First-principles data

r2SCAN meta-GGA gives cubic Cs2SrCdCl6 in #225 ((110) in-plane biaxial strain of -0.8%) a static relative permittivity of 10.2.
SOGGA gives tetragonal KBO2 in #122 a static relative permittivity of 10.3.